DFT results

Calculations on a Ta atom (bonded to 5 Br, and to O of the surface) of intact adsorbed TaBr5 on (101) surface of α-cristobalite SiO2 with a single-silanol density of 4.9 nm⁻² (adsorption density 0.61 nm⁻²) with r2SCAN+rVV10 yield a distance from Ta to its nearest bonded Br neighbour of 2.40 Å, a longest Ta–Br bond of 2.52 Å, a Ta–O bond length to the surface of 2.33 Å and a vertical position with respect to the top non-H surface atom prior to adsorption of 2.0 Å.